[r2SCAN] Sc2SnO5 (Amm2): hydrostatic piezoelectric coefficient dh = 0.5 pC/N, minimum principal piezoelectric strain coefficient for a field along the polar axis = -0.45 pC/N, maximum shear piezoelectric coefficient = 2.6 pC/N, maximum thickness-shear electromechanical coupling coefficient k² = 0.2 %
[r2SCAN] ordered Ga0.5Al0.5Sb (P-4m2): hydrostatic piezoelectric coefficient dh = 0.0 pC/N, maximum shear piezoelectric coefficient = 4.2 pC/N, maximum thickness-shear electromechanical coupling coefficient k² = 0.6 %
[r2SCAN] ordered Hf0.5Zr0.5O2 (P21): hydrostatic piezoelectric coefficient dh = 7.7 pC/N, minimum principal piezoelectric strain coefficient for a field along the polar axis = 1.8 pC/N, maximum shear piezoelectric coefficient = 7.5 pC/N, maximum thickness-shear electromechanical coupling coefficient k² = 2.2 %
[r2SCAN] LuP3O9 (Cc): hydrostatic piezoelectric coefficient dh = 3.71 pC/N, maximum shear piezoelectric coefficient = 4.3 pC/N, maximum thickness-shear electromechanical coupling coefficient k² = 1.0 %
[r2SCAN] alpha-BiB3O6 (C2): hydrostatic piezoelectric coefficient dh = 25.7 pC/N, minimum principal piezoelectric strain coefficient for a field along the polar axis = -17.5 pC/N, maximum shear piezoelectric coefficient = 48.0 pC/N, maximum thickness-shear electromechanical coupling coefficient k² = 32.7 %, thin-film sensor figure of merit (FOM) under substrate clamping = 11.65 GV/m
[r2SCAN] Mg2AsN3 (Cmc21): hydrostatic piezoelectric coefficient dh = 3.7 pC/N, minimum principal piezoelectric strain coefficient for a field along the polar axis = -6.2 pC/N, maximum shear piezoelectric coefficient = 17.0 pC/N, maximum thickness-shear electromechanical coupling coefficient k² = 17.1 %
[r2SCAN] LaYO3 (R3c): hydrostatic piezoelectric coefficient dh = 8.1 pC/N, minimum principal piezoelectric strain coefficient for a field along the polar axis = -0.9 pC/N, maximum shear piezoelectric coefficient = 8.4 pC/N, maximum thickness-shear electromechanical coupling coefficient k² = 2.2 %
[r2SCAN+rVV10] Ga2TeS2 (I41md): hydrostatic piezoelectric coefficient dh = 0.8 pC/N, minimum principal piezoelectric strain coefficient for a field along the polar axis = -1.7 pC/N, maximum shear piezoelectric coefficient = 3.5 pC/N, maximum thickness-shear electromechanical coupling coefficient k² = 0.5 %
[r2SCAN+rVV10] Mg2ZnS3 (Cc): hydrostatic piezoelectric coefficient dh = 0.0 pC/N, maximum shear piezoelectric coefficient = 8.5 pC/N, maximum thickness-shear electromechanical coupling coefficient k² = 3.8 %, thin-film sensor figure of merit (FOM) under substrate clamping = 4.9 GV/m
[r2SCAN] zinc-blende ZnS (F-43m): hydrostatic piezoelectric coefficient dh = 0.0 pC/N, maximum shear piezoelectric coefficient = 2.5 pC/N, maximum thickness-shear electromechanical coupling coefficient k² = 0.4 %, thin-film sensor figure of merit (FOM) under substrate clamping = 1.68 GV/m
[r2SCAN] zinc-blende GeSi (F-43m): hydrostatic piezoelectric coefficient dh = 0.0 pC/N, maximum shear piezoelectric coefficient = 0.5 pC/N, maximum thickness-shear electromechanical coupling coefficient k² = 0.0 %, thin-film sensor figure of merit (FOM) under substrate clamping = 0.32 GV/m
[r2SCAN] lithium calcium orthosilicate (I-42m): hydrostatic piezoelectric coefficient dh = 0.0 pC/N, maximum shear piezoelectric coefficient = 25.3 pC/N, maximum thickness-shear electromechanical coupling coefficient k² = 13.8 %